{"formula": "cubic NbN (niobium mononitride)", "sg": "Fm3̄m", "case": "under a constant hydrostatic pressure of 4 GPa, in shear on (110) along [1-10], other stresses relaxed, stress and strain counted from the hydrostatic state", "xc": "DFT (r2SCAN)", "remark": "in r2SCAN the structure is unstable, or nearly so, even before it's strained", "d(Nb–N) of the most stretched bond at shear strain γ = 17.5% [Å]": 2.456, "d(Nb–N) of the most stretched bond at shear strain γ = 21% [Å]": 2.517}